Q: What does r2SCAN give for tetragonal VPd9Cu2 (No. 123)?
A: The electron occupation of the 3d subshell per vanadium atom is 3.7, the EF-referenced center of mass of the occupied V 3d partial DOS is -2.07 eV, the electron occupation of the 4d subshell per palladium atom is 9.3, the EF-referenced center of mass of the occupied Pd 4d partial DOS is -2.82 eV, the electron occupation of the 3d subshell per copper atom is 9.8 and the EF-referenced center of mass of the occupied Cu 3d partial DOS is -2.08 eV.

Q: What does r2SCAN give for orthorhombic LaSnSi (No. 63)?
A: The electron occupation of the 5p subshell per tin atom is 2.6, the EF-referenced center of mass of the occupied Sn 5p partial DOS is -2.30 eV, the electron occupation of the 3p subshell per silicon atom is 2.8 and the EF-referenced center of mass of the occupied Si 3p partial DOS is -2.54 eV.

Task: estimate the r2SCAN result for cubic Nb3Ga2C (No. 213).
Answer: electron occupation of the 4d subshell per niobium atom 4.1, EF-referenced center of mass of the occupied Nb 4d partial DOS -2.90 eV, electron occupation of the 4s subshell per gallium atom 0.9, EF-referenced center of mass of the occupied Ga 4s partial DOS -7.83 eV, electron occupation of the 4p subshell per gallium atom 2.3 and EF-referenced center of mass of the occupied Ga 4p partial DOS -3.81 eV

Q: What does r²SCAN+rVV10 give for monoclinic C11H17Cl3O4 (No. 4)?
A: The electron occupation of the 3p subshell per chlorine atom is 5.0 and the centroid of the occupied Cl 3p PDOS (E_VBM = 0) is -2.75 eV.

Task: estimate the r2SCAN result for trigonal AcPdTeO6 (No. 163).
Answer: electron occupation of the 4d subshell per palladium atom 8.2, centroid of the occupied Pd 4d PDOS (E_VBM = 0) -3.44 eV, electron occupation of the 6d subshell per actinium atom 0.9, centroid of the occupied Ac 6d PDOS (E_VBM = 0) -4.40 eV, electron occupation of the 5f subshell per actinium atom 0.4 and centroid of the occupied Ac 5f PDOS (E_VBM = 0) -3.73 eV

Q: What does r²SCAN+U give for orthorhombic BaHoFe2O5 (No. 51)?
A: The electron occupation of the 5p subshell per barium atom is 5.9, the centroid of the occupied Ba 5p PDOS (E_VBM = 0) is -12.67 eV, the electron occupation of the 5d subshell per holmium atom is 1.2, the centroid of the occupied Ho 5d PDOS (E_VBM = 0) is -4.40 eV, the electron occupation of the 3d subshell per iron atom is 6.0 and the centroid of the occupied Fe 3d PDOS (E_VBM = 0) is -4.85 eV.

Task: estimate the r²SCAN+U+rVV10 result for rhombohedral Cs4MnSb2Br12 (No. 166).
Answer: electron occupation of the 5p subshell per antimony atom 2.2, electron occupation of the 4p subshell per bromine atom 5.5 and centroid of the occupied Br 4p PDOS (E_VBM = 0) -2.27 eV

Task: estimate the r2SCAN result for tetragonal GdRuIrSi2 (No. 119).
Answer: electron occupation of the 5d subshell per iridium atom 8.1, EF-referenced center of mass of the occupied Ir 5d partial DOS -3.56 eV, electron occupation of the 3p subshell per silicon atom 2.8 and EF-referenced center of mass of the occupied Si 3p partial DOS -4.03 eV

Task: estimate the r2SCAN result for cubic LaAgAu2 (No. 225).
Answer: electron occupation of the 5d subshell per gold atom 9.6 and EF-referenced center of mass of the occupied Au 5d partial DOS -4.64 eV

Q: What does r²SCAN+U give for NiHfTeO6 (P-31c)?
A: The electron occupation of the 5p subshell per tellurium atom is 1.2, the centroid of the occupied Te 5p PDOS (E_VBM = 0) is -5.50 eV, the electron occupation of the 2p subshell per oxygen atom is 5.0 and the centroid of the occupied O 2p PDOS (E_VBM = 0) is -2.51 eV.

Task: estimate the r²SCAN+rVV10 result for triclinic C11H12N4O (No. 2).
Answer: electron occupation of the 2p subshell per nitrogen atom 3.5 and centroid of the occupied N 2p PDOS (E_VBM = 0) -4.50 eV

Q: What does r²SCAN+rVV10 give for monoclinic lithium tetraiodoindate (LiInI4) (No. 14)?
A: The electron occupation of the 5s subshell per indium atom is 1.0, the centroid of the occupied In 5s PDOS (E_VBM = 0) is -5.71 eV, the electron occupation of the 5p subshell per indium atom is 1.6, the electron occupation of the 5p subshell per iodine atom is 5.3 and the centroid of the occupied I 5p PDOS (E_VBM = 0) is -1.40 eV.

Q: What does r2SCAN give for rhombohedral Ba2Pt6SiP (No. 166)?
A: The electron occupation of the 5p subshell per barium atom is 6.0, the EF-referenced center of mass of the occupied Ba 5p partial DOS is -13.44 eV, the electron occupation of the 5d subshell per platinum atom is 9.1, the EF-referenced center of mass of the occupied Pt 5d partial DOS is -3.39 eV, the electron occupation of the 3p subshell per silicon atom is 3.0 and the EF-referenced center of mass of the occupied Si 3p partial DOS is -4.36 eV.

Q: What does r2SCAN give for tetragonal ordered BaIn2.5Ga1.5 (No. 115)?
A: The electron occupation of the 5p subshell per barium atom is 5.9, the EF-referenced center of mass of the occupied Ba 5p partial DOS is -14.18 eV, the electron occupation of the 5s subshell per indium atom is 1.1, the EF-referenced center of mass of the occupied In 5s partial DOS is -5.79 eV, the electron occupation of the 5p subshell per indium atom is 2.2 and the EF-referenced center of mass of the occupied In 5p partial DOS is -3.12 eV.

Task: estimate the r2SCAN result for monoclinic Y2RuSi (No. 11).
Answer: electron occupation of the 4d subshell per yttrium atom 2.0, EF-referenced center of mass of the occupied Y 4d partial DOS -2.02 eV, electron occupation of the 4d subshell per ruthenium atom 7.6, EF-referenced center of mass of the occupied Ru 4d partial DOS -2.17 eV, electron occupation of the 3p subshell per silicon atom 3.0 and EF-referenced center of mass of the occupied Si 3p partial DOS -2.79 eV

Q: What does r2SCAN give for hexagonal BiPO4 (P3121)?
A: The electron occupation of the 2p subshell per oxygen atom is 5.0 and the centroid of the occupied O 2p PDOS (E_VBM = 0) is -2.65 eV.

Q: What does r2SCAN give for orthorhombic YbHfO3 (No. 62)?
A: The electron occupation of the 2p subshell per oxygen atom is 4.9 and the centroid of the occupied O 2p PDOS (E_VBM = 0) is -6.28 eV.

Task: estimate the r2SCAN result for hexagonal Zn2Sn3O8 (No. 186).
Answer: electron occupation of the 2p subshell per oxygen atom 5.1 and centroid of the occupied O 2p PDOS (E_VBM = 0) -2.45 eV

Q: What does r2SCAN give for tetragonal Co2MnGa (No. 123)?
A: The electron occupation of the 3d subshell per cobalt atom is 7.9, the EF-referenced center of mass of the occupied Co 3d partial DOS is -1.65 eV, the electron occupation of the 3d subshell per manganese atom is 5.7, the EF-referenced center of mass of the occupied Mn 3d partial DOS is -2.23 eV, the electron occupation of the 4s subshell per gallium atom is 1.2 and the EF-referenced center of mass of the occupied Ga 4s partial DOS is -7.46 eV.

Q: What does r2SCAN give for hexagonal SrPd2Al (No. 194)?
A: The electron occupation of the 4d subshell per palladium atom is 9.5, the EF-referenced center of mass of the occupied Pd 4d partial DOS is -3.17 eV, the electron occupation of the 3p subshell per aluminum atom is 2.3 and the EF-referenced center of mass of the occupied Al 3p partial DOS is -2.79 eV.

Task: estimate the r2SCAN result for UCo3B2 (P6/mmm).
Answer: electron occupation of the 2p subshell per boron atom 2.5 and EF-referenced center of mass of the occupied B 2p partial DOS -4.26 eV

Q: What does r2SCAN give for rhombohedral Mg3Sn(CO3)4 (No. 155)?
A: The electron occupation of the 5s subshell per tin atom is 1.9, the centroid of the occupied Sn 5s PDOS (E_VBM = 0) is -3.47 eV, the electron occupation of the 5p subshell per tin atom is 0.9, the centroid of the occupied Sn 5p PDOS (E_VBM = 0) is -4.95 eV, the electron occupation of the 2p subshell per carbon atom is 1.4 and the centroid of the occupied C 2p PDOS (E_VBM = 0) is -7.08 eV.

Q: What does r2SCAN give for orthorhombic V6W5Mo (No. 71)?
A: The electron occupation of the 3d subshell per vanadium atom is 3.9, the EF-referenced center of mass of the occupied V 3d partial DOS is -1.60 eV, the electron occupation of the 5d subshell per tungsten atom is 5.1, the EF-referenced center of mass of the occupied W 5d partial DOS is -2.18 eV, the electron occupation of the 4d subshell per molybdenum atom is 5.4 and the EF-referenced center of mass of the occupied Mo 4d partial DOS is -2.13 eV.

Q: What does r2SCAN give for orthorhombic EuAuIn2 (No. 63)?
A: The electron occupation of the 5s subshell per indium atom is 1.1, the EF-referenced center of mass of the occupied In 5s partial DOS is -5.74 eV, the electron occupation of the 5p subshell per indium atom is 2.1 and the EF-referenced center of mass of the occupied In 5p partial DOS is -2.79 eV.